Computed values

Calculations on the reaction Ti-O + H2O → Ti-OH + H-O of one molecule with one Ti-O bond in TiO₂ glass (at one 1.82 Å bond picked for a low product, with the attacked Ti bonded to 5 O, and the leaving O to 2 Ti at an angle of 146° to the bond, in the product) with r²SCAN+rVV10 (remark: a learned potential made the glass; other bonds change too; the attacked bond doesn't fully break) yield a distance of the departing oxygen atom from the attacked titanium atom of 2.06 Å, a distance between the attacked Ti and the O of the molecule of 2.02 Å, a distance between the attacking molecule's oxygen and the transferring hydrogen of 3.31 Å and an interatomic distance between the departing O and the migrating H of 0.99 Å.
With r²SCAN+rVV10, we obtain for the reaction Ti-O + H2O → Ti-OH + H-O of one molecule with one Ti-O bond in amorphous SrTiO3 (at one 1.87 Å bond picked as typical, with the attacked Ti bonded to 4 O, and the leaving O to 2 Ti and 2 Sr at angles of 89°, 91° and 136° to the bond, with the molecule beside it, before it reacts) (remark: a learned potential made the glass; other bonds change too) a distance of the departing oxygen atom from the attacked titanium atom of 1.90 Å, a distance between the attacked Ti and the O of the molecule of 3.20 Å, a distance between the attacking molecule's oxygen and the transferring hydrogen of 0.99 Å and an interatomic distance between the departing O and the migrating H of 1.68 Å.